| Formula | Space group | Case | Theory | Result |
|---|---|---|---|---|
| Tl<sub>3</sub>FeCl<sub>5</sub> | Fmmm, no. 69 | Cd<sub>Tl</sub> defect (9-fold site), on 1 of 12 sublattice sites | PBEsol | lattice constant a 11.56 Å; lattice constant b 11.33 Å; lattice constant c 14.53 Å; mean distance from the doped site to its 9 nearest neighbours 3.142 Å; change in volume per atom -1.776 % |
| Rb<sub>2</sub>Ag<sub>2</sub>GeS<sub>4</sub> | C2/c, no. 15 | Na<sub>Ag</sub> defect (site 1 of 2), on 1 of 8 sublattice sites | r²SCAN | lattice constant a 7.535 Å; lattice constant b 22.26 Å; lattice constant c 6.396 Å; mean distance from the doped site to its 2 nearest neighbours 2.621 Å; change in volume per atom 0.846 % |
| Li<sub>2</sub>MgBr<sub>4</sub> | Cmmm, no. 65 | Zn<sub>Mg</sub> defect, on 1 of 8 sublattice sites | HSE06 | lattice constant a 7.823 Å; lattice constant b 11.04 Å; lattice constant c 3.858 Å; mean distance from the doped site to its 6 nearest neighbours 2.634 Å; change in volume per atom -0.254 % |
| chalcopyrite copper aluminum selenide | I-42d, no. 122 | S<sub>Se</sub> defect, on 1 of 16 sublattice sites | r²SCAN | lattice constant a 5.578 Å; lattice constant c 11.00 Å; mean distance from the doped site to its 4 nearest neighbours 2.293 Å; change in volume per atom -1.004 % |
| TaTe<sub>2</sub>Br<sub>2</sub> | C2/m, no. 12 | As<sub>Te</sub> defect (4-fold site), on 1 of 16 sublattice sites | r2SCAN+D3(BJ) | lattice constant a 6.733 Å; lattice constant b 12.35 Å; lattice constant c 7.444 Å; mean distance from the doped site to its 4 nearest neighbours 2.694 Å; change in volume per atom -0.506 % |
| Ti3AgCu4 | Pmm2 | - | r²SCAN | lattice constant a 2.644 Å; lattice constant b 8.991 Å; lattice constant c 4.744 Å |
| ZrPd<sub>6</sub>Bi | P4/mmm, no. 123 | Pb<sub>Bi</sub> defect, on 1 of 4 sublattice sites | r²SCAN | lattice constant a 4.039 Å; lattice constant c 8.134 Å; mean distance from the doped site to its 12 nearest neighbours 2.901 Å; change in volume per atom -0.310 % |
| L12 VCo<sub>3</sub> | - | As<sub>Co</sub> defect, on 1 of 24 sublattice sites | r²SCAN | lattice constant a 3.490 Å; mean distance from the doped site to its 12 nearest neighbours 2.513 Å; change in volume per atom 1.164 % |
| NiCo2Pt | P3m1 | - | PBEsol | lattice constant a 2.593 Å; lattice constant c 8.179 Å; density 12.96 g/cm³; mean distance to the nearest neighbour 2.459 Å; mean distance from Pt to its 12 nearest neighbours 2.623 Å |
| NiAlGe | F-43m, no. 216 | Pd<sub>Ni</sub> defect, on 1 of 8 sublattice sites | r²SCAN | lattice constant a 5.630 Å; mean distance from the doped site to its 8 nearest neighbours 2.535 Å; change in volume per atom 2.118 % |
| MgLa<sub>2</sub>CBi | P4/mmm, no. 123 | - | r²SCAN | lattice constant a 5.343 Å; lattice constant c 4.465 Å |
| zinc-blende BP | F-43m | Te substituting for B, 1 in 27 | r²SCAN | lattice constant a 4.588 Å; mean distance from the doped site to its 4 nearest neighbours 2.443 Å; change in volume per atom 3.407 % |